First-principles data

| Crystal | Space group | System | Method | Remark | Result |
|---|---|---|---|---|---|
| rock-salt titanium mononitride(001) surface | Fm$\bar{3}$m | slab thickness = 12.7 Å | DFT-PBEsol | - | density of states within about 0.2 eV of the Fermi energy 0.363 states/eV per atom |
| IrPd$_{2}$ | P$\bar{3}$m1 | point defect Co$_{\mathrm{Ir}}$, 1 in every 9 substituted | DFT-PBE | - | density of states within about 0.4 eV of the Fermi energy 1.511 states/eV per atom; spin polarisation near the Fermi level -4.74 %; largest single-site spin moment (m$_{max}$) 1.949 Bohr magnetons |
| LiCaZr$_{2}$Pt$_{12}$ | I4/mmm | - | PET-OMat-S (machine-learned potential) | - | K$_{0}$ 176 GPa |
| Ti$_{2}$NbMoN$_{4}$ | P$\bar{3}$m1 | neutral point defect v$_{\mathrm{N}}$ (next to 3 Nb and 3 Ti), periodic cell with 32 atoms | rev-vdW-DF2 | - | density of states within about 0.4 eV of the Fermi energy 0.593 states/eV per atom |
| ordered Sn$_{0.5}$Si$_{2.5}$C(010) surface | Cm | slab thickness = 7.1 Å | DFT-PBE | - | specific surface energy 1.12 J/m² |
| Mg$_{3}$SSe$_{2}$(100) surface | I$\bar{4}$m2 | slab thickness = 4.1 Å | HSE06@PBE | - | ionization energy 6.79 eV |
| Na$_{2}$SnBi$_{5}$ | I4/mmm | - | DFT (r2SCAN) | - | E$_{f}$ -0.09 eV/atom |
| face-centered cubic rhodium metal(311) surface | - | slab thickness = 11.4 Å | BLYP | - | density of states within about 0.2 eV of the Fermi energy 1.837 states/eV per atom |
| ordered Hf$_{0.75}$Zr$_{0.25}$N | P4/mmm | point defect B$_{\mathrm{N}}$ (next to 2 Hf and 4 Zr), 1 in every 16 substituted | TPSS | - | density of states within about 0.4 eV of the Fermi energy 0.287 states/eV per atom |
| BaSrMn2O6 | P-6m2 | - | DFT-PBEsol | not the ground state | largest single-site spin moment (m$_{max}$) 2.683 Bohr magnetons |
| Mg$_{4}$CdCuO$_{6}$ | P2/m | neutral point defect v$_{\mathrm{O}}$ (site 4 of 4), periodic cell with 24 atoms | DFT (LDA) | - | average outward displacement of the defect's nearest neighbors 0.175 Å; largest displacement of a host atom 0.224 Å |
| RhCuAl$_{4}$ | I422 | - | DFT (LDA) | - | E$_{f}$ -0.45 eV/atom |
| MgCd$_{2}$Zn$_{2}$Te$_{5}$ | R3m | - | DFT (LDA) | doubtful: it includes the strain energy of another functional's geometry | E$_{f}$ -0.35 eV/atom |
| RuIrO$_{4}$ | Cmmm | - | DFT-PBEsol | - | lowest zone-center optical phonon frequency (negative if imaginary) 187.3 cm⁻¹ |
| WMoVS6 | Cm | sheet, 1 layer | r²SCAN+rVV10 | - | workfunction 5.93 eV |
| Bi$_{3}$SbSTe$_{5}$ | P1 | - | PBE+D3(BJ) | - | lattice parameter a 4.301 Å; b 7.414 Å; length of lattice vector c 10.30 Å |